Relaxed structures from a DFT study of atomic I adsorbed on Ru(0001) precovered with 9.8 CO per nm²

They can include metastable forms and reference structures, such as a clean host or a free molecule. Learned potentials proposed many of the starting structures, and made any amorphous part.

A slab (C10IO10Ru64), relaxed in rev-vdW-DF2 with the first 32 atoms held:
85
Lattice="10.8425 0 0 -5.4212 9.3898 0 0 0 22.5" pbc="T T F"
Ru 0 1.565 6
Ru 2.711 1.565 6
Ru 5.421 1.565 6
Ru 8.132 1.565 6
Ru -1.355 3.912 6
Ru 1.355 3.912 6
Ru 4.066 3.912 6
Ru 6.777 3.912 6
Ru -2.711 6.26 6
Ru 0 6.26 6
Ru 2.711 6.26 6
Ru 5.421 6.26 6
Ru -4.066 8.607 6
Ru -1.355 8.607 6
Ru 1.355 8.607 6
Ru 4.066 8.607 6
Ru 1.355 0.783 8.138
Ru 4.066 0.783 8.138
Ru 6.777 0.783 8.138
Ru 9.487 0.783 8.138
Ru 0 3.13 8.138
Ru 2.711 3.13 8.138
Ru 5.421 3.13 8.138
Ru 8.132 3.13 8.138
Ru -1.355 5.477 8.138
Ru 1.355 5.477 8.138
Ru 4.066 5.477 8.138
Ru 6.777 5.477 8.138
Ru -2.711 7.825 8.138
Ru 0 7.825 8.138
Ru 2.711 7.825 8.138
Ru 5.421 7.825 8.138
Ru 2.711 1.561 10.245
Ru 1.361 3.913 10.234
Ru 6.779 3.907 10.231
Ru -1.348 8.603 10.233
Ru -0.008 1.576 10.257
Ru 5.422 1.572 10.253
Ru 8.144 1.572 10.254
Ru -1.354 3.904 10.261
Ru 4.076 3.902 10.252
Ru 2.7 6.249 10.258
Ru -2.714 6.255 10.26
Ru 0.015 6.262 10.261
Ru 5.437 6.26 10.254
Ru -4.058 8.585 10.257
Ru 1.344 8.594 10.256
Ru 4.068 8.599 10.253
Ru 2.673 7.801 12.316
Ru 1.336 0.768 12.357
Ru 4.063 0.803 12.418
Ru 6.768 0.772 12.363
Ru 9.48 0.77 12.351
Ru -0.026 3.117 12.439
Ru 2.729 3.114 12.417
Ru 5.402 3.119 12.395
Ru 8.15 3.116 12.431
Ru -1.312 5.501 12.387
Ru 1.352 5.504 12.353
Ru 4.056 5.47 12.363
Ru 6.773 5.499 12.427
Ru -2.73 7.806 12.434
Ru 0.017 7.811 12.352
Ru 5.41 7.818 12.36
C 1.386 3.794 13.85
C 3.956 2.281 13.94
C 6.867 3.953 13.876
C -1.44 8.683 13.852
C -1.353 2.691 13.979
C -3.788 6.882 13.971
C 1.368 0.791 14.274
C 6.66 0.869 14.271
C 4.087 5.336 14.272
C -1.142 5.606 14.296
I 3.948 8.543 14.553
O 1.391 4.032 15.011
O -1.246 8.58 15.018
O 4.012 2.314 15.117
O 6.778 3.915 15.055
O -3.883 6.935 15.144
O -1.356 2.574 15.15
O 1.405 0.815 15.423
O 6.599 0.934 15.418
O 4.114 5.253 15.419
O -1.059 5.657 15.44

A slab (C10IO10Ru64), relaxed in rev-vdW-DF2 with the first 32 atoms held:
85
Lattice="10.8425 0 0 -5.4212 9.3898 0 0 0 22.5" pbc="T T F"
Ru 0 1.565 6
Ru 2.711 1.565 6
Ru 5.421 1.565 6
Ru 8.132 1.565 6
Ru -1.355 3.912 6
Ru 1.355 3.912 6
Ru 4.066 3.912 6
Ru 6.777 3.912 6
Ru -2.711 6.26 6
Ru 0 6.26 6
Ru 2.711 6.26 6
Ru 5.421 6.26 6
Ru -4.066 8.607 6
Ru -1.355 8.607 6
Ru 1.355 8.607 6
Ru 4.066 8.607 6
Ru 1.355 0.783 8.138
Ru 4.066 0.783 8.138
Ru 6.777 0.783 8.138
Ru 9.487 0.783 8.138
Ru 0 3.13 8.138
Ru 2.711 3.13 8.138
Ru 5.421 3.13 8.138
Ru 8.132 3.13 8.138
Ru -1.355 5.477 8.138
Ru 1.355 5.477 8.138
Ru 4.066 5.477 8.138
Ru 6.777 5.477 8.138
Ru -2.711 7.825 8.138
Ru 0 7.825 8.138
Ru 2.711 7.825 8.138
Ru 5.421 7.825 8.138
Ru 0.007 1.57 10.237
Ru 8.125 1.558 10.249
Ru 4.066 3.919 10.244
Ru 6.77 3.902 10.247
Ru -2.698 6.255 10.236
Ru 5.42 6.271 10.247
Ru -4.077 8.596 10.22
Ru 1.365 8.599 10.246
Ru 4.078 8.595 10.246
Ru 2.705 1.555 10.259
Ru 5.428 1.562 10.271
Ru -1.347 3.909 10.252
Ru 1.357 3.887 10.258
Ru -0.014 6.269 10.261
Ru 2.715 6.256 10.251
Ru -1.36 8.601 10.258
Ru 4.098 0.799 12.32
Ru 6.759 0.802 12.345
Ru -0.008 3.1 12.331
Ru 5.427 3.105 12.336
Ru -1.381 5.481 12.327
Ru 1.34 0.799 12.414
Ru 9.475 0.78 12.367
Ru 2.675 3.121 12.443
Ru 8.156 3.146 12.389
Ru 1.294 5.438 12.375
Ru 4.04 5.487 12.43
Ru 6.769 5.463 12.366
Ru -2.705 7.805 12.417
Ru -0.029 7.798 12.443
Ru 2.709 7.795 12.425
Ru 5.386 7.807 12.393
C 4.033 7.022 13.931
C -3.978 8.649 13.87
C 1.59 2.137 13.961
C 3.533 4.251 13.98
C -1.412 7.393 13.971
C 1.391 8.009 13.97
C 8.583 3.399 14.23
C 0.833 5.196 14.222
C 9.433 0.651 14.275
C 6.617 5.494 14.272
I 5.442 1.589 14.575
O -4.074 8.605 15.047
O 1.43 2.209 15.125
O 4.076 7.051 15.109
O -1.435 7.227 15.136
O 1.395 8.089 15.144
O 3.6 4.217 15.154
O 0.603 5.074 15.344
O 9.416 0.58 15.422
O -2.027 3.539 15.354
O 6.535 5.512 15.419

A slab (C10IO10Ru64), relaxed in rev-vdW-DF2 with the first 32 atoms held:
85
Lattice="10.8425 0 0 -5.4212 9.3898 0 0 0 22.5" pbc="T T F"
Ru 0 1.565 6
Ru 2.711 1.565 6
Ru 5.421 1.565 6
Ru 8.132 1.565 6
Ru -1.355 3.912 6
Ru 1.355 3.912 6
Ru 4.066 3.912 6
Ru 6.777 3.912 6
Ru -2.711 6.26 6
Ru 0 6.26 6
Ru 2.711 6.26 6
Ru 5.421 6.26 6
Ru -4.066 8.607 6
Ru -1.355 8.607 6
Ru 1.355 8.607 6
Ru 4.066 8.607 6
Ru 1.355 0.783 8.138
Ru 4.066 0.783 8.138
Ru 6.777 0.783 8.138
Ru 9.487 0.783 8.138
Ru 0 3.13 8.138
Ru 2.711 3.13 8.138
Ru 5.421 3.13 8.138
Ru 8.132 3.13 8.138
Ru -1.355 5.477 8.138
Ru 1.355 5.477 8.138
Ru 4.066 5.477 8.138
Ru 6.777 5.477 8.138
Ru -2.711 7.825 8.138
Ru 0 7.825 8.138
Ru 2.711 7.825 8.138
Ru 5.421 7.825 8.138
Ru 0.007 1.561 10.244
Ru 1.363 3.912 10.236
Ru 6.789 3.905 10.229
Ru 4.07 8.6 10.235
Ru 2.728 1.575 10.256
Ru 5.42 1.571 10.254
Ru 8.14 1.569 10.252
Ru -1.356 3.903 10.252
Ru 4.077 3.904 10.261
Ru -2.717 6.257 10.254
Ru 0.025 6.25 10.257
Ru 2.71 6.26 10.264
Ru 5.433 6.254 10.261
Ru -4.066 8.587 10.256
Ru -1.344 8.6 10.252
Ru 1.376 8.591 10.256
Ru -2.692 7.818 12.349
Ru 0.037 7.803 12.321
Ru 1.375 0.77 12.357
Ru 4.08 0.769 12.35
Ru 6.788 0.766 12.36
Ru 9.499 0.802 12.412
Ru -0.011 3.109 12.41
Ru 2.741 3.117 12.439
Ru 5.407 3.115 12.423
Ru 8.161 3.113 12.414
Ru -1.337 5.474 12.36
Ru 1.362 5.505 12.353
Ru 4.034 5.495 12.391
Ru 6.782 5.495 12.423
Ru 2.69 7.803 12.353
Ru 5.447 7.804 12.439
C 1.345 3.785 13.847
C 4.169 8.678 13.847
C -1.343 2.325 13.938
C 6.76 3.918 13.875
C 4.061 2.69 13.977
C 6.473 6.872 13.977
C 1.317 0.802 14.273
C 6.879 0.847 14.27
C -1.365 5.344 14.27
C 3.854 5.596 14.299
I -1.257 8.546 14.552
O 1.318 4.026 15.008
O 3.945 8.576 15.007
O -1.332 2.326 15.117
O 4.076 2.571 15.148
O 6.777 3.909 15.058
O 6.583 6.917 15.148
O 1.268 0.828 15.422
O 6.933 0.906 15.418
O -1.392 5.263 15.417
O 3.766 5.645 15.443

A slab (C10IO10Ru64), relaxed in rev-vdW-DF2 with the first 32 atoms held:
85
Lattice="10.8425 0 0 -5.4212 9.3898 0 0 0 22.5" pbc="T T F"
Ru 0 1.565 6
Ru 2.711 1.565 6
Ru 5.421 1.565 6
Ru 8.132 1.565 6
Ru -1.355 3.912 6
Ru 1.355 3.912 6
Ru 4.066 3.912 6
Ru 6.777 3.912 6
Ru -2.711 6.26 6
Ru 0 6.26 6
Ru 2.711 6.26 6
Ru 5.421 6.26 6
Ru -4.066 8.607 6
Ru -1.355 8.607 6
Ru 1.355 8.607 6
Ru 4.066 8.607 6
Ru 1.355 0.783 8.138
Ru 4.066 0.783 8.138
Ru 6.777 0.783 8.138
Ru 9.487 0.783 8.138
Ru 0 3.13 8.138
Ru 2.711 3.13 8.138
Ru 5.421 3.13 8.138
Ru 8.132 3.13 8.138
Ru -1.355 5.477 8.138
Ru 1.355 5.477 8.138
Ru 4.066 5.477 8.138
Ru 6.777 5.477 8.138
Ru -2.711 7.825 8.138
Ru 0 7.825 8.138
Ru 2.711 7.825 8.138
Ru 5.421 7.825 8.138
Ru 8.137 1.553 10.241
Ru 0.013 6.262 10.241
Ru 5.423 6.259 10.241
Ru -0.002 1.558 10.251
Ru 2.718 1.561 10.263
Ru 5.432 1.557 10.253
Ru -1.351 3.91 10.273
Ru 1.361 3.917 10.251
Ru 4.075 3.918 10.252
Ru 6.784 3.911 10.277
Ru -2.706 6.255 10.276
Ru 2.718 6.267 10.254
Ru -4.065 8.597 10.252
Ru -1.342 8.602 10.253
Ru 1.373 8.597 10.254
Ru 4.064 8.597 10.253
Ru 1.377 0.791 12.315
Ru 4.048 0.793 12.323
Ru -0.012 3.137 12.346
Ru 2.714 3.107 12.316
Ru 5.428 3.133 12.347
Ru -2.709 7.817 12.347
Ru 6.768 0.796 12.399
Ru 9.502 0.798 12.397
Ru 8.133 3.105 12.435
Ru -1.334 5.488 12.435
Ru 1.349 5.457 12.396
Ru 4.076 5.457 12.401
Ru 6.756 5.489 12.436
Ru -0.016 7.826 12.399
Ru 2.714 7.823 12.404
Ru 5.443 7.826 12.401
C -1.282 3.872 13.84
C 6.738 3.871 13.831
C -2.688 6.314 13.832
C 6.606 0.98 14.285
C 9.654 0.975 14.285
C 1.268 5.242 14.285
C 4.149 5.233 14.288
C 2.708 7.828 14.303
C -0.257 7.883 14.285
C 5.676 7.871 14.287
I 2.704 1.569 14.572
O -1.242 3.846 15.026
O 6.664 3.85 15.016
O -2.709 6.389 15.016
O 6.514 1.081 15.43
O 9.742 1.072 15.43
O 1.225 5.121 15.431
O 4.186 5.106 15.433
O -0.39 7.916 15.43
O 5.805 7.901 15.433
O 2.706 7.83 15.456

A slab (C10IO10Ru64), relaxed in rev-vdW-DF2 with the first 32 atoms held:
85
Lattice="10.8425 0 0 -5.4212 9.3898 0 0 0 22.5" pbc="T T F"
Ru 0 1.565 6
Ru 2.711 1.565 6
Ru 5.421 1.565 6
Ru 8.132 1.565 6
Ru -1.355 3.912 6
Ru 1.355 3.912 6
Ru 4.066 3.912 6
Ru 6.777 3.912 6
Ru -2.711 6.26 6
Ru 0 6.26 6
Ru 2.711 6.26 6
Ru 5.421 6.26 6
Ru -4.066 8.607 6
Ru -1.355 8.607 6
Ru 1.355 8.607 6
Ru 4.066 8.607 6
Ru 1.355 0.783 8.138
Ru 4.066 0.783 8.138
Ru 6.777 0.783 8.138
Ru 9.487 0.783 8.138
Ru 0 3.13 8.138
Ru 2.711 3.13 8.138
Ru 5.421 3.13 8.138
Ru 8.132 3.13 8.138
Ru -1.355 5.477 8.138
Ru 1.355 5.477 8.138
Ru 4.066 5.477 8.138
Ru 6.777 5.477 8.138
Ru -2.711 7.825 8.138
Ru 0 7.825 8.138
Ru 2.711 7.825 8.138
Ru 5.421 7.825 8.138
Ru 0.012 1.55 10.243
Ru 2.722 1.548 10.25
Ru 5.418 1.558 10.232
Ru 4.077 3.917 10.235
Ru 5.424 6.238 10.238
Ru -2.714 6.27 10.242
Ru -4.049 8.611 10.246
Ru 1.372 8.606 10.236
Ru 4.051 8.613 10.239
Ru 8.135 1.556 10.257
Ru -1.35 3.909 10.269
Ru 1.358 3.913 10.26
Ru 6.774 3.908 10.259
Ru 0.006 6.253 10.261
Ru 2.712 6.255 10.286
Ru -1.361 8.618 10.25
Ru -0.014 3.136 12.334
Ru 8.146 3.137 12.291
Ru -1.358 5.46 12.335
Ru 5.403 7.812 12.334
Ru 1.377 0.764 12.421
Ru 4.041 0.769 12.398
Ru 6.808 0.769 12.429
Ru 2.721 3.125 12.363
Ru 5.425 3.163 12.431
Ru 1.329 5.463 12.403
Ru 4.072 5.465 12.39
Ru 0.004 7.835 12.363
Ru 2.704 7.834 12.39
Ru -2.715 7.85 12.426
Ru 9.46 0.773 12.453
Ru 6.755 5.458 12.451
C 2.814 6.302 13.831
C 0.015 1.231 13.921
C 5.57 1.642 13.883
C -2.992 6.43 13.923
C -2.753 9.35 13.945
C 8.146 0.336 13.997
C 5.708 4.531 13.995
C 2.823 3.085 14.271
C 5.327 7.769 14.258
C 0.021 7.938 14.271
I -0.191 4.585 14.577
O 2.757 6.291 15.017
O 0.047 1.358 15.094
O 5.462 1.586 15.058
O -2.869 6.397 15.096
O -2.702 9.388 15.121
O 8.122 0.218 15.167
O 5.603 4.575 15.166
O 2.873 3.066 15.42
O 5.296 7.752 15.404
O 0.031 7.991 15.42
